Calculated properties

| crystal | space group | case | theory | remark | result |
|---|---|---|---|---|---|
| rhombohedral AlCu<sub>2</sub>Ag<sub>2</sub> | R3m, rhombohedral | (11-20) surface, 7.0 Å slab | MACE-MPA-0 (machine-learned potential) | - | surface energy 0.92 J/m2 |
| monoclinic Al<sub>4</sub>Ni<sub>3</sub> | C2/m, monoclinic | (001) surface, 4.6 Å slab | DFT (PBEsol) | doubtful | density of states within about 0.2 eV of the Fermi level 0.635 states/eV per atom |
| chalcopyrite zinc germanium diarsenide | - | (110) surface, 4.1 Å slab | DFT (PBE) | - | surface energy 0.46 J/m2 |
| A-type Lu2O3 | P-3m1 | (0001) surface, 11.5 Å film | DFT (PBE) | - | surface energy 0.74 J/m2 |
| trigonal Ti<sub>2</sub>CN | P-3m1, trigonal | (10-10) surface, 7.8 Å slab | DFT (PBE) | - | work function 2.98 eV |
| Mo2SeTe3 | Pm | - | DFT (PBEsol) | - | density of states within about 0.4 eV of the Fermi level 0.374 states/eV per atom |
| B1 lithium hydride | - | (110) surface, 9.8 Å slab | DFT (PBE) | - | electron affinity 1.32 eV |
| ZrTiN2 | C2/m | neutral Ti vacancy (site 1 of 2), 24-atom cell, from the pure elements | DFT (PBEsol) | - | formation energy 3.00 eV |
| WP2 | Cmc21 | (010) surface, 11.1 Å film | revPBE | - | work function 4.78 eV |
| trigonal LaLuO<sub>3</sub> (lanthanum lutetium oxide) | P-3m1, trigonal | neutral Vac<sub>Lu</sub> center, pure-element reservoirs, 30-atom supercell | DFT (PBEsol) | - | formation energy 12.33 eV |
| CuZnS4 | P21/c | - | PET-OMat-S (machine-learned potential) | - | bulk modulus 70 GPa |
| LaYScTl9 | P3m1 | - | WC | doubtful: it includes the strain energy of another functional's geometry | energy of mixing from La2ScTl9 and Y2ScTl9 in the P-3m1 structure 0.183 meV/atom |